DFT results

## gaseous PhNHMe, name: N-methylaniline
ωB97X-D3(BJ) results
Hirshfeld charge summed over the atoms of the CH$_3$ moiety: 0.08 e
Hirshfeld charge summed over the atoms of the NH moiety: -0.03 e
Hirshfeld charge q of the C atom without C–H bonds: 0.04 e
least positive CH fragment charge (Hirshfeld): -0.03 e
maximum Hirshfeld group charge q$_{max}$(CH): 0.00 e

## gaseous EtCOOH⁺, doublet, cation of: propionic acid
ωB97X-D3(BJ) results
Hirshfeld charge summed over the atoms of the CH$_3$ moiety: 0.18 e
Hirshfeld charge summed over the atoms of the CH$_2$ moiety: 0.20 e
Hirshfeld charge q of the C atom without C–H bonds: 0.30 e
Hirshfeld charge summed over the atoms of the OH moiety: 0.24 e
Hirshfeld charge q of the O atom without O–H bonds: 0.09 e
Hirshfeld spin density on the CH$_3$ group: 0.04

## gaseous EtOH, name: ethanol
ωB97X-D3(BJ) results
Hirshfeld charge summed over the atoms of the CH$_3$ moiety: 0.02 e
Hirshfeld charge summed over the atoms of the CH$_2$ moiety: 0.06 e
Hirshfeld charge summed over the atoms of the OH moiety: -0.07 e

## gaseous CH3OO, name: methylperoxyl radical
ωB97X-D3(BJ) results
Hirshfeld charge summed over the atoms of the CH$_3$ moiety: 0.16 e
least positive oxygen partial atomic charge (Hirshfeld): -0.13 e
maximum Hirshfeld partial charge among the O atoms: -0.02 e
Hirshfeld spin density on the CH$_3$ group: 0.03
least positive Hirshfeld spin population of any oxygen atom: 0.31
maximum Hirshfeld atomic spin population for O: 0.67

## gaseous CH3CF3⁺, doublet, cation of: 1,1,1-trifluoroethane
ωB97X-D3(BJ) results
Hirshfeld charge summed over the atoms of the CH$_3$ moiety: 0.44 e
Hirshfeld charge q of the C atom without C–H bonds: 0.37 e
q$_{Hirshfeld}$ per F atom: 0.06 e
Hirshfeld spin density on the CH$_3$ group: 0.49
Hirshfeld spin population on the C atom not bonded to H: 0.21
Hirshfeld spin population per F atom: 0.10

## gaseous nOctSH⁺, doublet, cation of: 1-octanethiol
ωB97X-D3(BJ) results
Hirshfeld charge summed over the atoms of the CH$_3$ moiety: 0.04 e
least positive CH$_2$ fragment charge (Hirshfeld): -0.01 e
maximum Hirshfeld group charge q$_{max}$(CH$_2$): 0.14 e
Hirshfeld charge summed over the atoms of the SH moiety: 0.45 e
Hirshfeld spin density on the CH$_3$ group: 0.00
minimum Hirshfeld spin population on a single CH$_2$ group: 0.00

## gaseous OEt⁻, singlet, anion of: ethoxyl radical
ωB97X-D3(BJ) results
Hirshfeld charge summed over the atoms of the CH$_3$ moiety: -0.19 e
Hirshfeld charge summed over the atoms of the CH$_2$ moiety: -0.21 e
Hirshfeld charge on O: -0.60 e

## gaseous nPrCHO⁺, doublet, cation of: butanal
ωB97X-D3(BJ) results
Hirshfeld charge summed over the atoms of the CH$_3$ moiety: 0.10 e
least positive CH$_2$ fragment charge (Hirshfeld): 0.12 e
maximum Hirshfeld group charge q$_{max}$(CH$_2$): 0.22 e
Hirshfeld charge summed over the atoms of the CH moiety: 0.46 e
Hirshfeld charge on O: 0.10 e
Hirshfeld spin density on the CH$_3$ group: 0.02